Relaxed structures from a DFT study of the CsCl-type IrAl(110) / 7 atomic planes of N-terminated rock-salt TaN(111) / CsCl-type IrAl(110) junction

They can include metastable forms and reference structures, such as a clean host or a free molecule. Learned potentials proposed many of the starting structures, and made any amorphous part.

The stack (80 Al, 80 Ir, 48 N and 36 Ta atoms), relaxed in r2SCAN under constraints:
244
Lattice="6.064 0 0 0 16.6742 0 0 0 41" pbc="T T F"
Al 0.072 1.219 5.09
Al 3.104 1.219 5.09
Ir 1.588 3.303 5.09
Ir 4.62 3.303 5.09
Al 0.072 5.387 5.09
Al 3.104 5.387 5.09
Ir 1.588 7.471 5.09
Ir 4.62 7.471 5.09
Al 0.072 9.556 5.09
Al 3.104 9.556 5.09
Ir 1.588 11.64 5.09
Ir 4.62 11.64 5.09
Al 0.072 13.724 5.09
Al 3.104 13.724 5.09
Ir 1.588 15.808 5.09
Ir 4.62 15.808 5.09
Ir 1.588 1.219 7.205
Ir 4.62 1.219 7.205
Al 0.072 3.303 7.205
Al 3.104 3.303 7.205
Ir 1.588 5.387 7.205
Ir 4.62 5.387 7.205
Al 0.072 7.471 7.205
Al 3.104 7.471 7.205
Ir 1.588 9.556 7.205
Ir 4.62 9.556 7.205
Al 0.072 11.64 7.205
Al 3.104 11.64 7.205
Ir 1.588 13.724 7.205
Ir 4.62 13.724 7.205
Al 0.072 15.808 7.205
Al 3.104 15.808 7.205
Al 0.072 1.233 9.304
Al 3.104 1.233 9.302
Ir 1.588 3.313 9.326
Ir 4.62 3.313 9.326
Al 0.072 5.396 9.334
Al 3.104 5.396 9.334
Ir 1.588 7.474 9.335
Ir 4.62 7.473 9.335
Al 0.072 9.543 9.328
Al 3.104 9.543 9.327
Ir 1.588 11.624 9.315
Ir 4.62 11.624 9.315
Al 0.072 13.711 9.279
Al 3.104 13.711 9.279
Ir 1.588 15.81 9.286
Ir 4.62 15.81 9.286
Ir 1.59 1.214 11.394
Ir 4.619 1.214 11.394
Ir 1.588 5.399 11.444
Ir 4.62 5.399 11.445
Ir 1.588 9.549 11.448
Ir 4.62 9.548 11.448
Ir 1.588 13.718 11.351
Ir 4.619 13.717 11.35
Al 0.072 15.815 11.391
Al 3.104 15.814 11.392
Al 0.072 3.317 11.487
Al 3.105 3.318 11.486
Al 0.072 7.466 11.522
Al 3.104 7.466 11.522
Al 0.072 11.619 11.468
Al 3.104 11.619 11.469
Al 0.071 13.74 13.481
Al 3.102 13.742 13.489
Ir 1.586 15.773 13.489
Ir 4.62 15.77 13.488
Al 0.071 1.226 13.59
Al 3.108 1.225 13.616
Ir 1.592 3.279 13.553
Ir 4.621 3.28 13.557
Ir 1.587 11.681 13.583
Ir 4.619 11.68 13.58
Al 0.073 5.343 13.691
Al 3.103 5.342 13.7
Ir 1.588 7.459 13.672
Ir 4.618 7.457 13.674
Al 0.07 9.565 13.673
Al 3.103 9.566 13.683
Ta 0.073 15.959 15.8
Ta 3.105 15.993 15.802
Ta 1.614 2.214 16.012
Ta 4.607 2.215 16.024
Ta 1.579 12.67 15.956
Ta 4.611 12.674 15.952
Ta 1.573 7.539 16.215
Ta 4.6 7.533 16.217
N 0.067 13.911 16.233
N 3.094 13.909 16.219
N 1.579 0.238 16.645
N 4.633 0.239 16.641
N 0.049 8.544 16.835
N 3.086 8.536 16.84
N 0.081 3.078 16.919
N 3.107 3.056 16.899
N 1.58 5.741 16.985
N 4.647 5.734 16.997
N 1.57 11.09 17.029
N 4.588 11.095 17.019
Ta 0.076 4.851 17.917
Ta 0.05 10.323 18.068
Ta 3.103 4.903 18.24
Ta 3.084 10.295 18.236
N 1.59 3.925 19.305
N 3.122 6.562 19.33
N 0.009 11.955 19.336
N 3.055 12.062 19.266
N 4.656 3.953 19.389
N 1.551 9.324 19.42
N 4.593 9.319 19.374
N 3.094 0.965 19.539
N 6.049 0.981 19.547
N 1.454 14.919 19.535
N 4.52 14.881 19.47
N 0.117 6.491 19.562
Ta 1.561 0.042 20.298
Ta 2.97 13.738 20.292
Ta 6.022 13.705 20.285
Ta 4.591 16.609 20.283
Ta 0.205 2.928 20.422
Ta 6.028 8.338 20.464
Ta 3.022 2.84 20.567
Ta 3.104 8.136 20.563
Ta 1.58 11.213 20.647
Ta 1.665 5.692 20.69
Ta 4.596 5.699 20.72
Ta 4.528 11.186 20.651
N 1.473 1.748 21.686
N 3.067 10.11 21.741
N 4.471 13.244 21.692
N 1.412 13.263 21.737
N 4.599 2.004 21.797
N 0.032 4.55 21.818
N 0.053 10.142 21.789
N 3.24 4.668 21.887
N 3.011 15.912 21.872
N 5.958 15.903 21.912
N 1.571 7.528 22.01
N 4.771 7.459 22.037
Ta 1.671 3.656 22.885
Ta 2.973 12.139 22.865
Ta 5.952 12.128 22.872
Ta 0.016 1.139 23.047
Ta 3.004 1.157 23.006
Ta 4.506 9.439 23.09
Ta 1.612 9.58 23.172
Ta 1.331 15.033 23.319
Ta 4.652 3.87 23.382
Ta 3.219 6.854 23.414
Ta 4.372 15.121 23.365
Ta 0.304 6.836 23.57
N 1.766 5.501 23.997
N 2.86 13.935 23.962
N 5.86 13.922 23.967
N 4.824 5.67 24.095
N 1.399 11.334 24.089
N 4.465 11.296 24.073
N 1.497 0.177 24.197
N 4.55 0.251 24.247
N 0.157 2.813 24.156
N 3.165 2.775 24.202
N 0.078 8.708 24.38
N 3.077 8.716 24.447
Al 2.108 5.435 25.894
Al 2.565 13.791 25.89
Al 5.587 13.794 25.903
Al 5.166 5.475 26.022
Al 5.472 9.66 26.106
Ir 1.058 15.878 26.143
Al 2.302 1.312 26.205
Al 5.331 1.281 26.17
Ir 0.613 3.341 26.222
Ir 3.685 3.356 26.175
Ir 0.612 7.517 26.232
Ir 3.61 7.507 26.213
Al 2.428 9.661 26.167
Ir 1.044 11.709 26.178
Ir 4.079 11.698 26.17
Ir 4.075 15.868 26.153
Al 2.267 3.394 28.239
Al 2.434 11.734 28.222
Al 5.462 11.734 28.22
Ir 0.9 13.807 28.235
Ir 3.931 13.806 28.234
Al 2.424 15.867 28.216
Al 5.462 15.866 28.211
Ir 0.818 1.284 28.323
Ir 3.851 1.289 28.316
Al 5.295 3.388 28.26
Ir 0.762 5.46 28.26
Ir 3.788 5.456 28.26
Al 2.261 7.537 28.256
Al 5.284 7.537 28.251
Ir 0.842 9.635 28.303
Ir 3.882 9.633 28.305
Al 2.34 1.298 30.395
Al 5.371 1.298 30.398
Ir 0.802 3.394 30.376
Ir 3.832 3.393 30.379
Al 2.312 5.47 30.368
Al 5.344 5.47 30.362
Ir 0.804 7.55 30.377
Ir 3.836 7.551 30.377
Al 2.351 9.648 30.383
Al 5.385 9.648 30.387
Ir 0.857 11.74 30.366
Ir 3.889 11.74 30.366
Al 2.376 13.811 30.352
Al 5.408 13.811 30.351
Ir 0.85 15.881 30.369
Ir 3.883 15.882 30.368
Ir 0.828 1.309 32.484
Ir 3.86 1.309 32.484
Al 2.344 3.393 32.484
Al 5.376 3.393 32.484
Ir 0.828 5.478 32.484
Ir 3.86 5.478 32.484
Al 2.344 7.562 32.484
Al 5.376 7.562 32.484
Ir 0.828 9.646 32.484
Ir 3.86 9.646 32.484
Al 2.344 11.73 32.484
Al 5.376 11.73 32.484
Ir 0.828 13.815 32.484
Ir 3.86 13.815 32.484
Al 2.344 15.899 32.484
Al 5.376 15.899 32.484
Al 2.344 1.309 34.598
Al 5.376 1.309 34.598
Ir 0.828 3.393 34.598
Ir 3.86 3.393 34.598
Al 2.344 5.478 34.598
Al 5.376 5.478 34.598
Ir 0.828 7.562 34.598
Ir 3.86 7.562 34.598
Al 2.344 9.646 34.598
Al 5.376 9.646 34.598
Ir 0.828 11.73 34.598
Ir 3.86 11.73 34.598
Al 2.344 13.815 34.598
Al 5.376 13.815 34.598
Ir 0.828 15.899 34.598
Ir 3.86 15.899 34.598

One of the parted halves (40 Al, 40 Ir, 48 N and 36 Ta atoms), relaxed in r2SCAN with the first 32 atoms held:
164
Lattice="6.064 0 0 0 16.6742 0 0 0 41" pbc="T T F"
Ir 0.072 1.57 33.938
Ir 3.104 1.57 33.938
Al 1.588 3.654 33.938
Al 4.62 3.654 33.938
Ir 0.072 5.739 33.938
Ir 3.104 5.739 33.938
Al 1.588 7.823 33.938
Al 4.62 7.823 33.938
Ir 0.072 9.907 33.938
Ir 3.104 9.907 33.938
Al 1.588 11.991 33.938
Al 4.62 11.991 33.938
Ir 0.072 14.076 33.938
Ir 3.104 14.076 33.938
Al 1.588 16.16 33.938
Al 4.62 16.16 33.938
Al 1.588 1.57 36.052
Al 4.62 1.57 36.052
Ir 0.072 3.654 36.052
Ir 3.104 3.654 36.052
Al 1.588 5.739 36.052
Al 4.62 5.739 36.052
Ir 0.072 7.823 36.052
Ir 3.104 7.823 36.052
Al 1.588 9.907 36.052
Al 4.62 9.907 36.052
Ir 0.072 11.991 36.052
Ir 3.104 11.991 36.052
Al 1.588 14.076 36.052
Al 4.62 14.076 36.052
Ir 0.072 16.16 36.052
Ir 3.104 16.16 36.052
N 0.085 13.734 15.729
Ta 1.569 1.371 15.98
N 0.043 2.662 16.028
Ta 4.514 12.922 16.242
Ta 4.371 1.777 16.349
Ta 1.702 12.956 16.343
N 1.636 11.094 16.774
N 4.586 11.079 16.767
N 1.558 5.199 17.018
N 4.713 5.237 17.015
N 3.102 8.173 16.971
N 1.51 16.494 17.047
N 2.601 2.49 17.077
N 4.637 0.108 17.164
N 3.173 14.023 17.157
Ta 0.019 3.974 17.616
Ta 3.107 9.981 17.63
N 0.087 8.34 17.669
Ta 1.609 6.965 17.821
Ta 4.609 7.03 17.819
Ta 3.139 4.127 17.922
Ta 0.077 10.638 18.08
Ta 3.097 15.86 18.24
Ta 0.037 16.083 18.439
N 0.063 6.272 19.247
N 3.13 6.372 19.207
N 1.682 9.771 19.234
N 4.536 9.772 19.23
N 0.078 12.269 19.212
N 4.662 3.639 19.312
N 1.543 3.688 19.339
N 1.527 15.029 19.514
N 4.684 15.006 19.487
N 3.104 12.157 19.569
N 3.092 0.696 19.673
N 0.075 0.842 19.671
Ta 0.082 8.392 19.896
Ta 3.105 8.44 20.131
Ta 3.116 13.898 20.348
Ta 1.576 5.794 20.621
Ta 1.5 11.308 20.644
Ta 4.715 11.302 20.643
Ta 0.068 13.763 20.599
Ta 3.105 2.916 20.686
Ta 0.086 2.959 20.663
Ta 4.64 5.804 20.663
Ta 1.607 0.148 21.049
Ta 4.595 0.16 21.035
N 1.558 7.654 21.399
N 4.657 7.665 21.397
N 0.071 4.745 21.537
N 3.114 4.719 21.481
N 0.075 10.037 21.589
N 1.589 1.979 21.674
N 4.616 1.977 21.674
N 3.108 10.208 21.723
N 1.695 13.13 21.837
N 4.512 13.126 21.839
N 3.109 15.635 21.923
N 0.063 15.655 21.939
Ta 1.558 9.19 22.874
Ta 4.659 9.205 22.893
Ta 3.097 12.093 23.214
Ta 1.558 14.784 23.251
Ta 4.647 14.787 23.258
N 3.108 8.276 23.87
N 0.076 8.321 23.986
N 1.569 11.015 23.998
N 4.639 11.014 23.999
N 0.071 13.745 24.21
N 3.104 13.769 24.21
N 1.6 16.522 24.28
N 4.606 16.517 24.289
N 0.072 2.626 24.482
N 3.103 2.641 24.474
N 1.59 5.585 24.887
N 4.622 5.585 24.885
Ta 0.073 11.909 24.872
Ta 3.106 6.807 25.113
Ta 0.072 0.701 25.222
Ta 3.102 0.731 25.224
Ta 0.074 6.803 25.17
Ta 1.585 3.521 25.357
Ta 4.623 3.52 25.357
Al 1.584 9.914 27.439
Al 4.624 9.914 27.439
Al 1.57 14.095 27.447
Al 4.637 14.095 27.448
Ir 0.072 7.786 27.529
Ir 3.104 7.798 27.492
Ir 0.072 11.977 27.462
Al 1.586 1.577 27.57
Al 4.62 1.577 27.57
Ir 3.104 12.001 27.624
Ir 0.071 16.185 27.608
Ir 3.102 16.177 27.609
Ir 0.072 3.71 27.655
Ir 3.104 3.703 27.66
Al 1.595 5.742 27.651
Al 4.613 5.742 27.651
Al 1.592 11.992 29.627
Al 4.615 11.992 29.627
Al 1.589 7.847 29.652
Al 4.619 7.847 29.652
Ir 0.072 9.904 29.691
Ir 3.104 9.882 29.697
Ir 0.072 14.061 29.708
Ir 3.104 14.089 29.723
Al 1.585 16.146 29.664
Al 4.621 16.146 29.664
Ir 0.071 1.583 29.759
Ir 3.103 1.581 29.758
Al 1.586 3.657 29.754
Al 4.622 3.657 29.754
Ir 0.072 5.756 29.786
Ir 3.104 5.758 29.783
Al 1.587 1.559 31.844
Al 4.62 1.559 31.844
Ir 0.072 7.838 31.826
Ir 3.104 7.836 31.826
Al 1.587 9.916 31.811
Al 4.621 9.917 31.811
Ir 0.072 11.985 31.808
Ir 3.104 11.983 31.801
Al 1.588 14.064 31.813
Al 4.62 14.064 31.813
Ir 0.071 16.151 31.821
Ir 3.103 16.156 31.825
Ir 0.072 3.659 31.858
Ir 3.104 3.66 31.855
Al 1.587 5.757 31.861
Al 4.62 5.757 31.861

One of the parted halves (40 Al, 40 Ir, 48 N and 36 Ta atoms), relaxed in r2SCAN with the first 32 atoms held:
164
Lattice="6.064 0 0 0 16.6742 0 0 0 41" pbc="T T F"
Ir 0.072 1.57 33.938
Ir 3.104 1.57 33.938
Al 1.588 3.654 33.938
Al 4.62 3.654 33.938
Ir 0.072 5.739 33.938
Ir 3.104 5.739 33.938
Al 1.588 7.823 33.938
Al 4.62 7.823 33.938
Ir 0.072 9.907 33.938
Ir 3.104 9.907 33.938
Al 1.588 11.991 33.938
Al 4.62 11.991 33.938
Ir 0.072 14.076 33.938
Ir 3.104 14.076 33.938
Al 1.588 16.16 33.938
Al 4.62 16.16 33.938
Al 1.588 1.57 36.052
Al 4.62 1.57 36.052
Ir 0.072 3.654 36.052
Ir 3.104 3.654 36.052
Al 1.588 5.739 36.052
Al 4.62 5.739 36.052
Ir 0.072 7.823 36.052
Ir 3.104 7.823 36.052
Al 1.588 9.907 36.052
Al 4.62 9.907 36.052
Ir 0.072 11.991 36.052
Ir 3.104 11.991 36.052
Al 1.588 14.076 36.052
Al 4.62 14.076 36.052
Ir 0.072 16.16 36.052
Ir 3.104 16.16 36.052
N 0.078 8.1 16.91
N 3.105 8.112 16.91
N 1.59 10.983 16.925
N 4.629 10.982 16.923
N 3.109 13.719 16.941
N 0.076 2.627 17.023
N 0.077 13.724 17.039
N 1.599 16.519 16.977
N 4.619 16.52 16.976
N 3.107 2.6 17.054
N 1.589 5.329 17.086
N 4.624 5.329 17.087
Ta 0.077 9.798 17.731
Ta 3.11 9.819 17.727
Ta 1.577 12.706 17.724
Ta 4.641 12.706 17.723
Ta 3.109 15.559 17.678
Ta 1.574 1.571 17.905
Ta 4.641 1.574 17.901
Ta 0.073 4.384 17.873
Ta 3.106 4.374 17.873
Ta 1.599 7.184 18.035
Ta 4.614 7.187 18.041
Ta 0.077 15.621 18.228
N 3.108 0.649 19.23
N 1.61 9.42 19.208
N 4.612 9.417 19.207
N 1.637 14.691 19.25
N 4.58 14.69 19.249
N 0.075 0.992 19.264
N 1.615 3.474 19.316
N 4.601 3.473 19.314
N 0.074 6.134 19.311
N 3.105 6.124 19.316
N 0.077 12.057 19.276
N 3.11 12.059 19.272
Ta 0.08 8.223 20.286
Ta 3.112 8.167 20.28
Ta 3.109 13.979 20.448
Ta 1.477 16.572 20.539
Ta 4.742 16.571 20.539
Ta 1.651 11.121 20.618
Ta 4.567 11.121 20.618
Ta 0.076 13.666 20.605
Ta 0.077 2.77 20.821
Ta 3.109 2.84 20.825
Ta 1.584 5.711 20.755
Ta 4.629 5.711 20.755
N 1.617 1.748 21.509
N 4.599 1.748 21.508
N 0.075 4.549 21.595
N 3.107 4.579 21.63
N 1.59 7.499 21.63
N 4.631 7.5 21.63
N 0.077 10.042 21.61
N 3.11 9.96 21.699
N 1.613 12.986 21.739
N 4.604 12.985 21.739
N 0.077 15.543 21.795
N 3.109 15.556 21.793
Ta 3.108 11.981 22.871
Ta 1.599 9.287 23.033
Ta 4.619 9.285 23.034
Ta 1.596 14.848 23.27
Ta 4.617 14.85 23.27
N 0.078 8.352 24.021
N 3.108 13.839 24.015
N 3.109 8.352 24.052
N 1.578 11.02 24.06
N 4.639 11.02 24.06
N 0.076 13.806 24.141
N 1.597 16.507 24.271
N 4.616 16.508 24.271
N 0.074 2.649 24.454
N 3.106 2.658 24.454
Ta 0.076 11.954 24.848
N 1.586 5.597 24.893
N 4.628 5.596 24.893
Ta 0.074 0.744 25.237
Ta 3.106 0.764 25.234
Ta 0.075 6.815 25.166
Ta 3.107 6.802 25.169
Ta 1.587 3.526 25.351
Ta 4.625 3.526 25.35
Al 1.579 9.921 27.435
Al 4.63 9.921 27.435
Al 1.574 14.099 27.448
Al 4.635 14.098 27.449
Ir 0.073 7.792 27.54
Ir 3.105 7.798 27.537
Ir 0.073 11.995 27.46
Al 1.589 1.58 27.567
Al 4.62 1.58 27.567
Ir 0.073 3.7 27.649
Ir 3.105 12.002 27.623
Ir 0.071 16.193 27.6
Ir 3.104 16.184 27.6
Ir 3.105 3.701 27.651
Al 1.588 5.743 27.657
Al 4.622 5.743 27.657
Al 1.592 11.994 29.623
Al 4.617 11.994 29.623
Al 1.585 7.849 29.661
Al 4.623 7.849 29.661
Ir 0.072 9.908 29.693
Ir 3.104 9.887 29.703
Ir 0.073 14.066 29.707
Ir 3.105 14.093 29.72
Al 1.586 16.148 29.661
Al 4.622 16.148 29.661
Ir 0.072 1.583 29.758
Ir 3.104 1.582 29.755
Al 1.587 3.654 29.754
Al 4.622 3.654 29.754
Ir 0.072 5.75 29.787
Ir 3.104 5.751 29.785
Al 1.588 1.559 31.844
Al 4.62 1.559 31.844
Ir 0.072 7.837 31.827
Ir 3.104 7.834 31.828
Al 1.588 9.919 31.811
Al 4.62 9.919 31.811
Ir 0.072 11.987 31.807
Ir 3.104 11.987 31.801
Al 1.588 14.065 31.812
Al 4.62 14.065 31.812
Ir 0.072 16.152 31.821
Ir 3.104 16.157 31.823
Ir 0.072 3.658 31.858
Ir 3.104 3.657 31.856
Al 1.588 5.755 31.862
Al 4.62 5.755 31.862

One of the parted halves (40 Al and 40 Ir atoms), relaxed in r2SCAN with the first 32 atoms held:
80
Lattice="6.064 0 0 0 16.6742 0 0 0 41" pbc="T T F"
Al 0.072 1.219 5.09
Al 3.104 1.219 5.09
Ir 1.588 3.303 5.09
Ir 4.62 3.303 5.09
Al 0.072 5.387 5.09
Al 3.104 5.387 5.09
Ir 1.588 7.471 5.09
Ir 4.62 7.471 5.09
Al 0.072 9.556 5.09
Al 3.104 9.556 5.09
Ir 1.588 11.64 5.09
Ir 4.62 11.64 5.09
Al 0.072 13.724 5.09
Al 3.104 13.724 5.09
Ir 1.588 15.808 5.09
Ir 4.62 15.808 5.09
Ir 1.588 1.219 7.205
Ir 4.62 1.219 7.205
Al 0.072 3.303 7.205
Al 3.104 3.303 7.205
Ir 1.588 5.387 7.205
Ir 4.62 5.387 7.205
Al 0.072 7.471 7.205
Al 3.104 7.471 7.205
Ir 1.588 9.556 7.205
Ir 4.62 9.556 7.205
Al 0.072 11.64 7.205
Al 3.104 11.64 7.205
Ir 1.588 13.724 7.205
Ir 4.62 13.724 7.205
Al 0.072 15.808 7.205
Al 3.104 15.808 7.205
Al 0.072 1.218 9.318
Al 3.104 1.218 9.318
Ir 1.588 3.302 9.307
Ir 4.62 3.302 9.307
Al 0.072 5.387 9.318
Al 3.104 5.387 9.318
Ir 1.588 7.471 9.307
Ir 4.62 7.471 9.307
Al 0.072 9.555 9.318
Al 3.104 9.555 9.318
Ir 1.588 11.639 9.307
Ir 4.62 11.64 9.307
Al 0.072 13.724 9.318
Al 3.104 13.724 9.318
Ir 1.588 15.808 9.307
Ir 4.62 15.808 9.307
Ir 1.588 1.218 11.379
Ir 4.62 1.218 11.378
Ir 1.588 5.387 11.378
Ir 4.62 5.387 11.378
Ir 1.588 9.555 11.379
Ir 4.62 9.555 11.378
Ir 1.588 13.724 11.378
Ir 4.62 13.724 11.378
Al 0.072 3.302 11.471
Al 3.104 3.302 11.471
Al 0.072 7.471 11.472
Al 3.104 7.471 11.472
Al 0.072 11.639 11.472
Al 3.104 11.639 11.471
Al 0.072 15.808 11.472
Al 3.104 15.808 11.473
Ir 1.588 3.302 13.455
Ir 4.62 3.302 13.454
Ir 1.588 7.471 13.456
Ir 4.62 7.471 13.456
Ir 1.589 11.64 13.455
Ir 4.619 11.639 13.455
Ir 1.587 15.807 13.456
Ir 4.621 15.808 13.456
Al 0.072 1.218 13.691
Al 3.104 1.217 13.69
Al 0.072 5.387 13.691
Al 3.104 5.387 13.69
Al 0.072 9.556 13.69
Al 3.104 9.555 13.691
Al 0.072 13.723 13.69
Al 3.104 13.725 13.691

One of the parted halves (40 Al, 40 Ir, 48 N and 36 Ta atoms), relaxed in r2SCAN with the first 32 atoms held:
164
Lattice="6.064 0 0 0 16.6742 0 0 0 41" pbc="T T F"
Al 0.072 1.219 5.09
Al 3.104 1.219 5.09
Ir 1.588 3.303 5.09
Ir 4.62 3.303 5.09
Al 0.072 5.387 5.09
Al 3.104 5.387 5.09
Ir 1.588 7.471 5.09
Ir 4.62 7.471 5.09
Al 0.072 9.556 5.09
Al 3.104 9.556 5.09
Ir 1.588 11.64 5.09
Ir 4.62 11.64 5.09
Al 0.072 13.724 5.09
Al 3.104 13.724 5.09
Ir 1.588 15.808 5.09
Ir 4.62 15.808 5.09
Ir 1.588 1.219 7.205
Ir 4.62 1.219 7.205
Al 0.072 3.303 7.205
Al 3.104 3.303 7.205
Ir 1.588 5.387 7.205
Ir 4.62 5.387 7.205
Al 0.072 7.471 7.205
Al 3.104 7.471 7.205
Ir 1.588 9.556 7.205
Ir 4.62 9.556 7.205
Al 0.072 11.64 7.205
Al 3.104 11.64 7.205
Ir 1.588 13.724 7.205
Ir 4.62 13.724 7.205
Al 0.072 15.808 7.205
Al 3.104 15.808 7.205
Al 0.072 1.232 9.302
Al 3.104 1.232 9.301
Ir 1.588 3.314 9.326
Ir 4.62 3.314 9.326
Al 0.072 5.396 9.331
Al 3.104 5.396 9.331
Ir 1.588 7.475 9.334
Ir 4.62 7.475 9.334
Al 0.072 9.544 9.327
Al 3.104 9.544 9.327
Ir 1.588 11.623 9.317
Ir 4.62 11.623 9.318
Al 0.072 13.709 9.281
Al 3.104 13.709 9.281
Ir 1.588 15.807 9.287
Ir 4.62 15.807 9.287
Ir 1.588 1.214 11.391
Ir 4.62 1.214 11.391
Ir 1.588 5.401 11.442
Ir 4.62 5.401 11.442
Ir 1.588 13.71 11.356
Ir 4.62 13.71 11.356
Al 0.072 15.812 11.389
Al 3.104 15.813 11.389
Al 0.072 3.315 11.486
Al 3.104 3.315 11.484
Al 0.071 7.467 11.515
Al 3.105 7.467 11.516
Ir 1.588 9.55 11.451
Ir 4.62 9.549 11.452
Al 0.072 11.619 11.476
Al 3.104 11.619 11.475
Al 0.071 13.737 13.496
Al 3.104 13.736 13.492
Ir 1.587 15.766 13.481
Ir 4.62 15.766 13.48
Al 0.072 1.217 13.597
Al 3.105 1.218 13.598
Ir 1.59 3.28 13.558
Ir 4.619 3.28 13.558
Ir 1.588 11.677 13.605
Ir 4.62 11.676 13.606
Al 0.073 5.34 13.681
Al 3.103 5.343 13.681
Ir 1.587 7.461 13.669
Ir 4.621 7.457 13.678
Al 0.071 9.567 13.671
Al 3.105 9.566 13.667
Ta 0.071 15.983 15.79
Ta 3.103 15.976 15.785
Ta 1.587 2.149 15.969
Ta 4.623 2.15 15.971
Ta 1.584 12.666 15.969
Ta 4.617 12.664 15.971
Ta 1.585 7.547 16.193
Ta 4.619 7.534 16.206
N 0.068 13.892 16.211
N 3.101 13.894 16.217
N 1.59 0.21 16.647
N 4.616 0.21 16.648
N 0.073 3.025 16.928
N 0.068 8.524 16.865
N 3.104 8.539 16.857
N 3.104 2.995 16.967
N 1.59 5.764 16.982
N 4.619 5.755 17.008
N 1.575 11.117 17.116
N 4.628 11.116 17.119
Ta 0.078 4.783 17.993
Ta 3.089 4.775 17.976
Ta 3.1 10.282 18.125
Ta 0.071 10.251 18.23
N 4.639 3.833 19.248
N 1.584 3.867 19.206
N 3.1 0.702 19.344
N 0.062 0.73 19.38
N 1.605 9.271 19.422
N 4.599 9.27 19.432
N 1.542 14.638 19.378
N 4.659 14.637 19.378
N 0.07 11.825 19.518
N 3.1 11.828 19.503
N 0.073 6.271 19.61
N 3.103 6.272 19.596
Ta 0.145 2.597 20.044
Ta 3.076 2.595 19.976
Ta 3.102 13.81 20.197
Ta 0.068 13.674 20.303
Ta 0.077 8.107 20.384
Ta 3.093 8.068 20.369
Ta 1.587 16.533 20.395
Ta 4.614 16.554 20.379
Ta 1.632 11.091 20.862
Ta 4.57 11.088 20.861
Ta 4.62 5.444 20.987
Ta 1.586 5.453 20.993
N 4.551 1.745 21.464
N 1.646 1.753 21.483
N 0.074 4.003 21.535
N 3.092 4.009 21.508
N 0.069 15.541 21.601
N 3.106 15.477 21.564
N 1.622 13.004 21.705
N 4.579 13.002 21.704
N 1.588 7.512 21.791
N 4.615 7.515 21.778
N 0.072 10.024 21.858
N 3.1 10.011 21.978
Ta 3.074 0.672 22.798
Ta 1.599 3.297 22.942
Ta 4.586 3.26 22.888
Ta 3.099 12.096 22.988
Ta 1.628 14.884 23.042
Ta 4.574 14.875 23.041
Ta 0.065 6.74 23.116
Ta 3.108 6.774 23.113
N 4.605 5.363 23.248
N 1.601 5.371 23.277
Ta 1.599 9.595 23.39
Ta 4.607 9.595 23.384
N 3.096 2.583 23.957
N 3.1 13.95 23.975
N 4.627 16.642 24.03
N 0.059 2.652 24.098
N 0.069 8.446 24.128
N 0.065 13.994 24.119
N 1.553 16.64 24.065
N 3.102 8.433 24.184
N 1.606 11.288 24.37
N 4.598 11.287 24.366
Ta 0.052 0.848 24.759
Ta 0.068 12.284 24.897
